DFT results

| Compound | Space group | Case | Functional | Total spin moment per cell [μ_B] | Largest local spin magnetic moment μ_spin [μ_B] |
|---|---|---|---|---|---|
| willemite-II Si3N4 | I-43d | C substituting for N, 1 in 16 | SCAN | 1 | 0.385 |